At the r²SCAN level, InGaZnO4:Mg (R3m, 25% substitution on the Zn site, [Mg] = 3.1×10²¹ cm⁻³) (crystal with Ga and Zn in separate layers, periodic array of neutral dopants, at the undoped r2SCAN lattice, no spin-orbit coupling) (remark: not checked against measurements) shows a doping-induced valence band edge shift (aligned at the host cores) of -0.176 eV, a fraction of spectral weight preserved at the valence band edge of 83 %, a magnesium character of the valence band edge of 0.4 %, a doping-induced conduction band edge shift (aligned at the host cores) of 0.085 eV, a Bloch spectral weight of the CB edge of 99 % and a magnesium character of the conduction band edge of 0.9 %.
At the r²SCAN level, Fe-doped polar orthorhombic HfO2 (Pca2₁) with Fe on 12.5% of cation sites and charge-compensating vacancies on 3.12% of O sites (stress-free, one quasi-random Hf28Fe4O62 cell) (remark: not checked against measurements) shows an average high-frequency dielectric constant ε_∞ of 4.85.
At the r2SCAN+rVV10 level, Mg/Ti co-substituted wurtzite AlN with cation-site fractions of 16.7% Mg and 16.7% Ti ((0001) film at +1% biaxial strain, one quasi-random Al32Mg8Ti8N48 cell) (remark: not checked against measurements) shows an open-circuit LA velocity along c, v_L^D of 9.11 km/s.
At the PBEsol ΔSCF on r2SCAN+rVV10 geometries level, a Hf atom (in H4HfN2; bonded to 2 N, and to 3 N of the surface) of the adsorbed product of the step N-H* + N-Hf(NH2)3* → (N)2Hf(NH2)2* + NH3 (earlier: HfCl4 binds at N-H and loses Cl as HCl, then NH3 replaces the grafted group's Cl with NH2, releasing HCl (three times)) on AlN(10-10), with one NH2 on each top Al and one H on each top N (coverage 1.08 per nm²) (remark: not checked against measurements; the product may have lower forms; less sure for a transition metal in a compound) shows a XPS chemical shift of Hf 4f7/2 vs. Hf bonded to 4 Cl in HfCl4(g) of -4.10 eV.
According to PBE0-D3(BJ)//ωB97X-D3(BJ), the gas-phase dissociative electron attachment e⁻ + GaMe2(CH2Ph) → GaMe2 + CH2Ph⁻ (remark: not checked against measurements) has a thermochemical onset at 0 K of 1.81 eV.
At the RPBE//rev-vdW-DF2 level, the reaction Ir(CH2CHCHCH2)(Cp)* → Ir(Cp)* + CH2CHCHCH2* on Ir(111) (remark: only an estimate, as no saddle converged) shows an E_a,app (from the gas-phase reactant) of 1.44 eV.
According to transition-state theory on r2SCAN+rVV10, the reaction Hacac → acac* + H* (by O-H scission; Hacac = acetylacetone (enol)) on disordered RuO2 layer on Ru(0001), with 3.8 OH per nm² (a model of ruthenium's native oxide) (1.57 nm² cell, gas at 10 Pa) (remark: this method missed its lab check on sticking probabilities; a lower path may exist; one patch of a glass that a learned potential made) has a log10 of the forward prefactor in s⁻¹ at 250 °C, with the adsorbed state as the initial state of 13.0 and a lg(k/s⁻¹) for the reaction starting from the adsorbed state, 250 °C of 9.7.
At the r2SCAN ΔSCF level, an O antisite on the N site complexed with a substitutional B impurity at the Si site (O_N–B_Si) in sinoite (Si2N2O) (charge 0, atom: B with 1 O at 1.38 Å and 2 N at 1.47 to 1.50 Å, part of the defect) (remark: such values missed their lab check, which had only other elements) shows a ΔE_B(B 1s) relative to B_Si (q = -1) of 1.16 eV, an initial-state B 1s binding-energy shift with respect to the B_Si defect with charge -1 of 1.04 eV and a core-hole screening contribution to the B 1s binding-energy shift with respect to substitutional B_Si with charge -1 of 0.12 eV.
At the r2SCAN+rVV10 level, HfCp(NMe2)3 adsorbed on bare MgO(100) (coverage 0.71 per nm², intact) (remark: not checked against measurements) shows an energy of adsorption, negative when adsorption is favorable of -0.95 eV.
At the HSE level, N in an interstitial position (N_i) in m-ZrO2 (remark: a lower state may be missing; the host's gap may be too narrow; this method missed its lab check) shows a (3+/2+) level relative to the valence band maximum of 1.23 eV, a (3+/2+) level's depth below the conduction band minimum of 4.04 eV, a (2+/1+) level relative to the valence band maximum of 2.15 eV, a (2+/1+) level's depth below the conduction band minimum of 3.11 eV, a (1+/1−) level relative to the valence band maximum of 2.56 eV and a (1+/1−) level's depth below the conduction band minimum of 2.70 eV.
At the LAK level, an nitrogen vacancy in a TaN(001)/a-HfO2/TaN(001) electrode stack (in the electrode's outer plane at interface 1, at a site bonded to 1 Hf + 5 Ta, 8.0×10¹³ per cm²) (remark: one site in one model; not checked against measurements) shows a formation energy with the electron reservoir at the electrode Fermi level and N2 molecules as the atomic reservoir of 1.91 eV.
According to r2SCAN+rVV10, Ca-doped polar orthorhombic Hf0.5Zr0.5O2 (Pca2₁) with Ca on 3.12% of cation sites and charge-compensating vacancies on 1.56% of O sites (clamped to the polar phase's (001) plane at -3% biaxial strain, in its own lowest orientation, one quasi-random Zr16Hf15CaO63 cell) has a Ca effective coordination number of 5.9, a mean interatomic distance from Ca to its bonded neighbors of 2.288 Å, a Hf effective coordination number of 6.7, a mean interatomic distance from Hf to its bonded neighbors of 2.120 Å, a Zr effective coordination number of 6.6 and a mean interatomic distance from Zr to its bonded neighbors of 2.134 Å.